{"compound": "monoclinic ordered Sn0.5Si0.5O2", "space_group": "Pc", "method": "PBE", "electron effective mass m* [mₑ]": 0.77}
{"compound": "In4Ga6ScAlN12", "space_group": "Cm", "method": "mBJ", "electron effective mass m* [mₑ]": 0.21}
{"compound": "orthorhombic ordered Sc0.8In0.2N", "space_group": "Immm", "method": "r2SCAN", "electron effective mass m* [mₑ]": 0.34}
{"compound": "orthorhombic GeSi2O6", "space_group": "C222", "method": "PBEsol", "electron effective mass m* [mₑ]": 0.54}
{"compound": "InSe", "space_group": "R3m", "system": "sheet, 2 layers", "method": "PBEsol+D3", "electron effective mass m* [mₑ]": 0.14}
{"compound": "Sn4Se5S3", "space_group": "Cm", "system": "sheet, 2 layers", "method": "r²SCAN+D3(BJ)", "remark": "doubtful", "electron effective mass m* [mₑ]": 0.34}
{"compound": "Cd10Hg2SeSTe10", "space_group": "P1", "method": "PBEsol", "remark": "doubtful: the gap is so narrow that the bands may be inverted", "electron effective mass m* [mₑ]": 0.03}
{"compound": "hexagonal ordered MgCl1.5Br0.5", "space_group": "P-6m2", "method": "PBEsol", "electron effective mass m* [mₑ]": 0.36}
{"compound": "monoclinic NaLiY2Se4", "space_group": "C2/m", "method": "PBEsol", "remark": "doubtful", "electron effective mass m* [mₑ]": 0.46}
{"compound": "tetragonal PbF4", "space_group": "I4/mmm", "method": "PBE+D3", "electron effective mass m* [mₑ]": 0.66}
{"compound": "In3Ga3Se4Te2", "space_group": "Cm", "method": "PBE+D3(BJ)", "electron effective mass m* [mₑ]": 0.08}
{"compound": "hexagonal SnO2", "space_group": "P63mc", "method": "r²SCAN+D3(BJ)", "electron effective mass m* [mₑ]": 0.27, "expt.": "SnO2 (P42/mnm): electron mass 0.3 m_e (density-of-states)"}
{"compound": "triclinic InB2Al3N6", "space_group": "P1", "method": "LDA", "remark": "doubtful: the cells may differ in a second way, such as a distortion that only some of them made, so their differences needn't come from the stated change", "electron effective mass m* [mₑ]": 1.02}
{"compound": "rhombohedral Y3AlO6", "space_group": "R3", "method": "r2SCAN", "electron effective mass m* [mₑ]": 0.62}
{"compound": "BaSrZr2O6", "space_group": "I-42m", "method": "PBEsol", "electron effective mass m* [mₑ]": 0.71}
{"compound": "tetragonal Cd3F2Br4", "space_group": "I4/mmm", "method": "PBEsol", "electron effective mass m* [mₑ]": 0.26}